DFT results

PBEsol gives monoclinic barium calcium tungstate [C2/m] (uniaxially strained by +1% along [001]) a low-frequency dielectric constant of 27.8.

PBEsol predicts that monoclinic YWN3 [P21/m] has a low-frequency dielectric constant of 19.6.

PBEsol gives monoclinic Cs2KLa3Te6 [C2/m] (same cell size and shape as Cs2KAc3Te6) a low-frequency dielectric constant of 14.7.

r2SCAN gives monoclinic BaCdB2O5 [C2] a low-frequency dielectric constant of 9.3.

r2SCAN gives CaMg3Se4 [Cm] (-2.4% uniaxial strain along [010]) a low-frequency dielectric constant of 6.8.

r2SCAN predicts that trigonal lutetia [P-3m1] (P = 8 GPa) has a low-frequency dielectric constant of 16.5. Measurements on Lu2O3 (Ia-3) at ambient pressure find a static permittivity of 12.9 (293 K, at 0.5 to 1.5 MHz).

r2SCAN gives cubic BaSrLuAsO6 [F-43m] a low-frequency dielectric constant of 22.3.

PBEsol gives monoclinic Cs2Ga2SeTe3 [C2] a low-frequency dielectric constant of 11.6.